Computed values

At the HSE06 level, chalcopyrite AgGaTe2 (+0.5% uniaxial strain along [110]) shows an a of 6.390 Å, a cell length c of 12.11 Å, a ρ_calc of 5.814 g/cm^3, an average nearest-neighbour interatomic distance of 2.681 Å, a shortest Te–neighbor distance in the first coordination shell of 2.642 Å and a distance from tellurium to the furthest atom in its first coordination sphere of 2.802 Å. When unstrained AgGaTe2 (chalcopyrite, I-42d) is measured, a = 6.288, c = 11.949 Å and the density is 6.05 g/cm³ (X-ray).